Crystal & Case & Functional & Remark & Result \\
\hline
In at the coincidence interface of Cu(111) with Ta-terminated trigonal Ta2N(0001) & one solute atom per 0.72 nm², matched at 13:9 surface cells, rotated by 13.9°, Ta2N strained by -1.2% and -1.2% & r2SCAN & not checked against measurements; an idealized interface, with no sites tried inside the Ta2N; the conductor would break within itself first & ΔE$_{seg}$^s, bulk Cu substitutional site → Ta$_2$N fracture surface (negative if segregation is favored) -1.04 eV \\
chlorine segregated at the Cu(001)∥TiN(001) coincidence interface & area per solute 0.83 nm², supercell with 13:9 surface cells, rotation angle 33.7°, in-plane strains in TiN of 1.5% and 1.5% & r2SCAN & not checked against measurements; an idealized interface, with no sites tried inside the TiN; a lower, rearranged form on a fracture surface isn't counted; a lower, rearranged form isn't counted & surface segregation energy, substitutional solute in bulk Cu to the Cu fracture surface, negative if bound -3.99 eV \\
Ag segregant at the Ta-terminated Cu(111)/WC-type TaN(0001) coincidence interface & area per solute 0.66 nm², supercell with 4:3 surface cells, rotation angle 30°, in-plane strains in TaN of -0.6% and -0.6% & r2SCAN & not checked against measurements; an idealized interface, with no sites tried inside the TaN; the host has moments that may be an artifact; the conductor would break within itself first & surface segregation energy, substitutional solute in bulk Cu to the Cu fracture surface, negative if bound -0.58 eV \\
Mn at the coincidence interface of Cu(111) with cubic (3C) SiC(111) terminated by Si & area per solute 0.72 nm², supercell with 13:9 surface cells, rotation angle 13.9°, in-plane strains in SiC of -1.4% and -1.4% & r2SCAN & not checked against measurements; an idealized interface, with no sites tried inside the SiC; may not be fully relaxed; the conductor would break within itself first; includes a transfer of charge that parted faces wouldn't have & ΔE$_{seg}$^s, bulk Cu substitutional site → SiC fracture surface (negative if segregation is favored) -0.20 eV \\
S-doped Cu(111)/bcc Ta(110) coincidence interface & 0.78 nm² of interface per solute atom, supercell with 14:10 surface cells, rotation angle 10.2°, in-plane strains in Ta of 3.1% and -2.7% & r2SCAN & not checked against measurements; an idealized interface, with no sites tried inside the Ta; the conductor would break within itself first & surface segregation energy, substitutional solute in bulk Cu to the Cu fracture surface, negative if bound -2.21 eV \\
Ru at the Σ9 (221)[1-10] symmetric tilt grain boundary in fcc Cu & one solute atom per 0.77 nm² & r2SCAN & not checked against measurements & E$_{seg}$^FS (substitutional site in bulk Cu → most stable site on either fracture surface, negative = bound) 0.07 eV \\
V segregant at the coincidence interface between Cu(111) and β-Si$_3$N$_4$(0001) & area per solute 0.50 nm², supercell with 9:1 surface cells, rotation angle 0°, in-plane strains in Si$_3$N$_4$ of -0.3% and -0.3% & r2SCAN & not checked against measurements; an idealized interface, with no sites tried inside the Si3N4; the fracture surfaces are metastable; the conductor would break within itself first & surface segregation energy, substitutional solute in bulk Cu to the Cu fracture surface, negative if bound 0.01 eV \\
Ti at the coincidence interface of Cu(111) with Ti(0001) & 0.66 nm² of interface per solute atom, supercell with 4:3 surface cells, rotation angle 30°, in-plane strains in Ti of -0.6% and -0.6% & r2SCAN & not checked against measurements; an idealized interface, with no sites tried inside the Ti; the conductor would break within itself first & surface segregation energy, substitutional solute in bulk Cu to the Cu fracture surface, negative if bound -0.03 eV \\
ruthenium segregated at the Cu(111)∥N-terminated wz-AlN(000$\bar{1}$) coincidence interface & area per solute 0.72 nm², supercell with 13:9 surface cells, rotation angle 13.9°, in-plane strains in AlN of -2.2% and -2.2% & r2SCAN & not checked against measurements; an idealized interface, with no sites tried inside the AlN; the fracture surfaces are metastable; a lower, rearranged form isn't counted; the conductor would break within itself first; includes a transfer of charge that parted faces wouldn't have & ΔE$_{seg}$^s, bulk Cu substitutional site → AlN fracture surface (negative if segregation is favored) -0.89 eV \\
Ru solute at the Cu(111)∥BLG coincidence-lattice interface & 1 solute atom/0.66 nm², supercell matching 12:13 surface cells, rotation θ = 16.1°, ε(graphene) = -1.5%, -1.5% & r²SCAN+rVV10 & not checked against measurements; an idealized interface, with no sites tried inside the graphene & free-surface segregation energy from a substitutional site in bulk Cu (negative if bound) (solute on the graphene fracture surface) 4.44 eV \\
P at the Cu(111)/α-quartz SiO$_2$(0001) coincidence interface with O-terminated SiO$_2$ & area per solute 0.66 nm², supercell with 4:1 surface cells, rotation angle 0°, in-plane strains in SiO$_2$ of 2.8% and 2.8% & r2SCAN & not checked against measurements; an idealized interface, with no sites tried inside the SiO2; the conductor would break within itself first; the bare oxygen-rich face may have a lower form & surface segregation energy, substitutional solute in bulk Cu to the Cu fracture surface, negative if bound -1.60 eV \\